First-principles data

r2SCAN meta-GGA predicts that a sheet of Ta2AgS4 has a WF of 5.77 eV.

DFT (PBEsol) gives Zn2CdMg2S5 (Imm2, No. 44) a hole effective mass m_h* harmonically averaged over directions of 0.578 m_e, a G_H of 22.84 GPa, an E_VRH of 61.44 GPa, a Poisson's ratio (Voigt–Reuss–Hill average) of 0.345 and a longitudinal sound speed in the polycrystalline material of 5.261 km s⁻¹.

MACE-MPA-0 (machine-learned potential) gives Pt6Co5Fe (Cmmm, No. 65) (under biaxial strain of +3% in the (001) plane, other dimensions fixed) a strain energy per atom of 36.97 meV atom⁻¹ and an average in-plane normal stress (+ tensile, − compressive) of 13.49 GPa.

DFT-LDA gives Zr2Ag (I4/mmm, No. 139) (keeping the CuZr2 lattice) a D(E) averaged from about 0.2 eV below to about 0.2 eV above E_F of 0.558 states/eV per atom and an average Fermi velocity of 4.628 10⁵ m/s.

MACE-MPA-0+D3(BJ) (machine-learned potential) gives ZnCd2STe2 (P3m1, No. 156) a heat of formation of -0.37 eV atom⁻¹.

r2SCAN meta-GGA gives antifluorite Li2Te (pressure: 4 GPa) a static dielectric constant ε_0 of 7.0.

SevenNet-l3i5 (machine-learned potential) predicts that NbSF2 (P4/mmm) has a frequency of the lowest Γ-point optical mode (negative values denote imaginary frequencies) of 103.6 cm^-1.

DFT (PBEsol) predicts that Mn5S8 (C2/m, No. 12) has a D(E) averaged from about 0.4 eV below to about 0.4 eV above E_F of 0.658 states/eV per atom and a spin polarization around the Fermi energy of 1.87 %.